Simulation summary

When Ga4SbAs2P (P-42m, tetragonal) (+3% biaxial strain in (001), no Poisson relaxation) is calculated with PBEsol, the energy relative to the unstrained cell is 18.29 meV/atom and the mean in-plane stress, positive in tension is 3.898 GPa.
We ran PBE on β-Ga2O3 (C2/m, monoclinic) (uniaxial [010] strain of +2%) and found that its energy relative to the unstrained cell is 3.100 meV/atom and its uniaxial stress, positive in tension is 4.628 GPa.
When ScGe2SbTe5 (P3m1, trigonal) (biaxially strained by -1% in the (0001) plane) is calculated with rev-vdW-DF2, the energy relative to the unstrained cell is 1.597 meV/atom and the mean in-plane stress, positive in tension is -0.885 GPa.
When Ti (P6/mmm, hexagonal) (biaxially strained by +1% in the (10-10) plane) is calculated with MEAM (force field), the energy relative to the unstrained cell is 1.487 meV/atom and the mean in-plane stress, positive in tension is 1.522 GPa.
When Cd4SeTe3 (Cm, monoclinic) (+2.4% biaxial strain in (100), no Poisson relaxation) is calculated with Stillinger-Weber (force field), the energy relative to the unstrained cell is 12.02 meV/atom and the mean in-plane stress, positive in tension is 2.384 GPa.
When TaNb3P4 (C2, monoclinic) (uniaxial [100] strain of +1%) is calculated with PET-OMAD-S (machine-learned potential), the energy relative to the unstrained cell is 1.599 meV/atom and the uniaxial stress, positive in tension is 3.302 GPa.
We ran PET-OMat-S (machine-learned potential) on Pt5Pd2NiSi8 (Pm) (+2.4% uniaxial strain along [010], other dimensions held) and found that its energy relative to the unstrained cell is 5.577 meV/atom and its uniaxial stress, positive in tension is 4.922 GPa.
When HgS (P63mc, hexagonal) (biaxially strained by -1.5% in the (10-10) plane) is calculated with SevenNet-l3i5+D3(BJ) (machine-learned potential), the energy relative to the unstrained cell is 2.070 meV/atom and the mean in-plane stress, positive in tension is -0.843 GPa.
When Sn2SiGe3 (P3m1, trigonal) (+1.5% biaxial strain in (0001), no Poisson relaxation) is calculated with PBEsol, the energy relative to the unstrained cell is 4.859 meV/atom and the mean in-plane stress, positive in tension is 2.097 GPa.
When WMo3 (P2/m, monoclinic) (+1.5% biaxial strain in (001), no Poisson relaxation) is calculated with EAM (force field), the energy relative to the unstrained cell is 14.14 meV/atom and the mean in-plane stress, positive in tension is 9.276 GPa.
When SnGeTe2 (P4/mmm) (+2% biaxial strain in the (100) plane) is calculated with PBEsol, the energy relative to the unstrained cell is 7.067 meV/atom and the mean in-plane stress, positive in tension is 1.980 GPa.
When Li5AgCl6 (C2/m) (+1% biaxial strain in the (010) plane) is calculated with LDA, the energy relative to the unstrained cell is 0.661 meV/atom and the mean in-plane stress, positive in tension is 0.785 GPa.
When Ba2ZrTiO6 (P4/mmm, tetragonal) ([110] axis strained by +1.6%, remaining dimensions unchanged) is calculated with SevenNet-l3i5 (machine-learned potential), the energy relative to the unstrained cell is 3.085 meV/atom and the uniaxial stress, positive in tension is 4.257 GPa.
We ran LDA on Pb4SnSe5 (I4/mmm, tetragonal) (biaxially strained by -0.8% in the (001) plane) and found that its energy relative to the unstrained cell is 1.791 meV/atom and its mean in-plane stress, positive in tension is -1.341 GPa.
We ran PET-MAD-S 1.6 (machine-learned potential) on C49 TiSi2 (Cmcm, orthorhombic) (biaxially strained by +1% in the (010) plane) and found that its energy relative to the unstrained cell is 2.844 meV/atom and its mean in-plane stress, positive in tension is 3.247 GPa.
When ZrSnS2Se2 (C2, monoclinic) (uniaxial [010] strain of +3%) is calculated with PBE, the energy relative to the unstrained cell is 0.974 meV/atom and the uniaxial stress, positive in tension is 0.299 GPa.
We ran PBEsol on LiNbO3 (P21/c, monoclinic) (uniaxial [010] strain of +3%) and found that its energy relative to the unstrained cell is 3.631 meV/atom and its uniaxial stress, positive in tension is 3.431 GPa.
When BaSrO2 (R-3m, rhombohedral) (shear strain of +2.25% between the [0001] and [11-20] directions) is calculated with rigid-ion Morse (force field), the energy relative to the unstrained cell is 1.517 meV/atom and the shear stress is 1.149 GPa.
We ran r2SCAN on rock-salt SnSe (Fm-3m) (+2% biaxial strain in the (001) plane) and found that its energy relative to the unstrained cell is 9.080 meV/atom and its mean in-plane stress, positive in tension is 2.609 GPa.
When hexagonal HgO (uniaxial [1-100] strain of -0.75%) is calculated with PBE+D3(BJ), the energy relative to the unstrained cell is 0.184 meV/atom and the uniaxial stress, positive in tension is -0.278 GPa.
We ran PET-OMat-S (machine-learned potential) on a 2D slab of NbS2 (strained +1% along both in-plane axes) and found that its energy relative to the unstrained cell is 2.657 meV/atom and its mean in-plane stress, positive in tension is 1.286 N/m.
When Ce2YScO6 (P3m1) (+1.5% shear strain between [0001] and [1-100]) is calculated with MACE-MPA-0 (machine-learned potential), the energy relative to the unstrained cell is 0.629 meV/atom and the shear stress is 0.968 GPa.
We ran MACE-MPA-0 (machine-learned potential) on Ni4AgAuSn2 (P4/mmm, tetragonal) (biaxially strained by -0.75% in the (001) plane) and found that its energy relative to the unstrained cell is 0.223 meV/atom and its mean in-plane stress, positive in tension is -0.316 GPa.
When a 2D slab of Pt3TeSSe4 (uniaxially strained by +1.6% along a shortest lattice vector) is calculated with GFN1-xTB (tight binding), the energy relative to the unstrained cell is 1.339 meV/atom and the uniaxial stress, positive in tension is 0.679 N/m.
We ran PBEsol on SnGeO4 (P21/c) (+0.5% biaxial strain in the (001) plane) and found that its energy relative to the unstrained cell is 0.430 meV/atom and its mean in-plane stress, positive in tension is 1.625 GPa.
When MgCo6Ge6 (P6/mmm, hexagonal) (biaxially strained by +3% in the (0001) plane) is calculated with PBEsol (remark: doubtful), the energy relative to the unstrained cell is 23.73 meV/atom.
When ScGaAl2N4 (P-42m, tetragonal) (shear strain of +1.5% between the [001] and [100] directions) is calculated with PBEsol, the energy relative to the unstrained cell is 0.892 meV/atom and the shear stress is 1.647 GPa.
When CaF2 (P42/mnm, tetragonal) (biaxially strained by +3.6% in the (001) plane) is calculated with PBE, the energy relative to the unstrained cell is 12.51 meV/atom and the mean in-plane stress, positive in tension is 3.322 GPa.
We ran vdW-DF on Sn3PtS8 (R-3m, rhombohedral) (+1.6% biaxial strain in (0001), no Poisson relaxation) and found that its energy relative to the unstrained cell is 3.344 meV/atom and its mean in-plane stress, positive in tension is 1.286 GPa.
When Na2H3CO4F (P21/m) (+2% biaxial strain in the (010) plane, other dimensions held) is calculated with r2SCAN, the energy relative to the unstrained cell is 2.201 meV/atom and the mean in-plane stress, positive in tension is 2.280 GPa.
When Mg2Zn5O7 (R3m, rhombohedral) (biaxially strained by -0.5% in the (10-10) plane) is calculated with PBEsol, the energy relative to the unstrained cell is 0.398 meV/atom and the mean in-plane stress, positive in tension is -0.936 GPa.
We ran rigid-ion Morse (force field) on CaZnO2 (P3m1, trigonal) (biaxially strained by -2% in the (0001) plane) and found that its energy relative to the unstrained cell is 7.341 meV/atom and its mean in-plane stress, positive in tension is -5.388 GPa.